Ge6PbSi5 in P3m1; HSE06; D(E) averaged from about 0.4 eV below to about 0.4 eV above E_F: 0.126 states/eV per atom
La2Sn5 in P2/m, Ba_La defect (12-fold site), 1 of 8 replaced; PBEsol; D(E) averaged from about 0.4 eV below to about 0.4 eV above E_F: 0.507 states/eV per atom
Ir3Zr5 in P6_3/mcm, Au_Ir defect, doped with 16.7% gold; BLYP; D(E) averaged from about 0.4 eV below to about 0.4 eV above E_F: 0.962 states/eV per atom
ZrSe3 (zirconium triselenide) in P2_1/m, Co_Se defect (site 2 of 3), 1 of 24 replaced; rVV10 (remark: doubtful: the moment doesn't fit the electron count, so bands are partly filled on this k-mesh); D(E) averaged from about 0.4 eV below to about 0.4 eV above E_F: 0.174 states/eV per atom; DOS spin polarization near E_F: -15.80 %; net spin magnetic moment per cell: 1.979 μ_B; maximum local spin moment: 1.647 μ_B
scheelite-type potassium tetraoxoruthenate(VII), (100) slab, film thickness 8.5 Å; PBEsol; workfunction: 4.95 eV
Cu5RuTi6 in Cmm2; PET-MAD-S 1.6 (machine-learned potential); lowest optical-branch frequency at the BZ center (negative for an imaginary mode): 38.13 cm-1
rock-salt tin(II) selenide in Fm-3m, Cu_Sn defect, 1 of 16 replaced; HSE06; calculated E_LUMO − E_HOMO: 0.000 eV
P2Pd3PtTe6 in P-3m1; optB88-vdW; D(E) averaged from about 0.4 eV below to about 0.4 eV above E_F: 0.402 states/eV per atom